Within r2SCAN molecular dynamics, the recoil ejection of AlBr from the surface of aluminum (110) (clean starting surface, added bromine coverage 1.1 nm⁻²) (AlBr with 7 Al-Al bonds to the surface given a translational kick straight out along the normal, its Al starting 2.32 Å under the highest atom, in a 0.90 nm² cell at 0 K) (remark: this method missed its lab check on differences between elements' cohesive energies; the threshold for a recoil of one of its atoms alone could be quite different) is found to have a recoil energy threshold of 2.69 eV and a recoil-threshold to frozen-atom-removal energy ratio of 1.10.
The recoil ejection of O from the surface of ruthenium (0001) (clean starting surface, added oxygen coverage 15.9 nm⁻²) (T = 0 K, cell area A = 0.76 nm², outward recoil ⊥ surface, outermost O bound to 3 substrate Ru atoms) was studied in r2SCAN molecular dynamics (remark: this method missed its lab check on differences between elements' cohesive energies), where its recoil energy threshold equals 4.76 eV and its recoil-threshold to frozen-atom-removal energy ratio equals 1.04.
The recoil ejection of SiF from the surface of (2×1)-reconstructed Si(100) surface with one Cl per dimer atom, of which 0.8 per nm² are then replaced with F (SiF with 3 Si-Si bonds to the surface given a translational kick straight out along the normal, its Si starting 1.95 Å under the highest atom, in a 1.18 nm² cell at 0 K) was studied in r2SCAN molecular dynamics (remark: this method missed its lab check on differences between elements' cohesive energies; the threshold for a recoil of one of its atoms alone could be quite different), where its recoil energy threshold equals 7.97 eV and its recoil-threshold to frozen-atom-removal energy ratio equals 1.28.
Within r2SCAN molecular dynamics, the recoil ejection of GeHSiF3 from the surface of Si0.5Ge0.5(100)-(2×1):H surface (initially one H per dimer atom) with HF added at a coverage of 3.3 nm⁻² (GeHSiF3 with 2 Ge-Ge bonds to the surface given a translational kick straight out along the normal, its Ge starting 3.13 Å under the highest atom, in a 1.22 nm² cell at 0 K) (remark: not checked against measurements; may be off, as the trajectory didn't conserve energy well; may be lower, as a weaker kick's trajectory was cut short; the threshold for a recoil of one of its atoms alone could be quite different) is found to have a recoil energy threshold of 6.12 eV and a recoil-threshold to frozen-atom-removal energy ratio of 1.43.